DFT results

Compound, Space group, System, Theory, Result
ScTa2O6Br, Cmcm, -, r2SCAN+rVV10, net magnetic moment μ 0.00 Bohr magnetons per atom
ZnFeSn₂O₆, P1, -, r2SCAN+U, E_f -1.77 eV per atom
NaMnF₃ (sodium trifluoromanganate), Cmcm, -, r2SCAN+U, net magnetic moment μ 0.00 Bohr magnetons per atom
LiFe2F6, P2, transition: Curie, "r2SCAN+U fit to orders, mean field", MFA Curie temperature from a fit to different magnetic orderings 150 K